Calculated properties

SiC (space group F-43m), N on C's site at the perfect screw dislocation, Burgers vector 1/2⟨110⟩, line along ⟨110⟩, core structure: glide set, reconstructed with a double period, one defect per 12.3 Å of line by dielectric-dependent r2SCAN hybrid on r2SCAN geometries (remark: the same calculation in r2SCAN missed its lab check in Si; for the charge and state that HSE06 prefers) => Eb to the dislocation (q = +1, Eb > 0 attractive) 0.36 eV
cubic germanium (space group Fd-3m, cubic), Si on Ge's site at the Lomer edge dislocation, Burgers vector 1/2⟨110⟩, line along ⟨110⟩, glide plane (001), core structure: 5/7 ring, one defect per 16.1 Å of line by r2SCAN (remark: this method missed its lab check in Si; the clean dislocation would itself be charged; the crystal between the cell's cores is strongly sheared) => Eb to the dislocation (q = 0, Eb > 0 attractive) 0.15 eV
GaP (space group F-43m), As on Ga's site at the P core of the perfect 60° dislocation, Burgers vector 1/2⟨110⟩, line along ⟨110⟩, glide plane (111), core structure: glide set, with a 5/7 ring and a single period, one defect per 15.4 Å of line by r2SCAN (remark: this method missed its lab check in Si) => defect–dislocation binding energy at EF = EV + 0.38 eV, positive for attraction 1.36 eV, defect–dislocation binding energy at EF = EV + 1.11 eV, positive for attraction 1.17 eV
cubic elemental silicon (space group Fd-3m, cubic), interstitial F at the Frank partial of vacancy type, Burgers vector 1/3⟨111⟩, line along ⟨110⟩, fault plane (111), core structure: 5/7 ring, with every atom fourfold, one defect per 15.4 Å of line by dielectric-dependent r2SCAN hybrid on r2SCAN geometries (remark: the same calculation in r2SCAN missed its lab check) => Eb to the dislocation (q = +1, Eb > 0 attractive) 1.23 eV